| Formula | Symmetry | Functional | Enthalpy of formation [eV atom⁻¹] |
|---|---|---|---|
| Au1 Ba2 Co1 N1 | P4/mmm, #123 | SevenNet-0 (machine-learned potential) | -0.53 |